- bare W(110) versus amorphous Si3N4 with 4.3 NH2 and 4.3 NH per nm², initial uptake of HfCl4 after the inhibitor (dimethylamino)dimethyl(octyl)silane (100 Pa; a layer with a one-molecule gap in each cell wherever it stays), precursor at 10 Pa: transition-state theory on r2SCAN+rVV10 (no better than guessing on published processes) (remark: this method missed its lab check on sticking probabilities; first steps on ideal surfaces, not a film's selectivity; one patch of a glass that a learned potential made; the slab has a lower form; this approach missed its lab check on selectivity; uptake on Si3N4 may be too high; uptake on W(110) may be too high) lg of the substrate-to-substrate uptake rate ratio, W(110) divided by Si₃N₄, T = 150 °C 0.0, lg of the substrate-to-substrate uptake rate ratio, W(110) divided by Si₃N₄, T = 250 °C 0.0, lg of the substrate-to-substrate uptake rate ratio, W(110) divided by Si₃N₄, T = 350 °C 0.0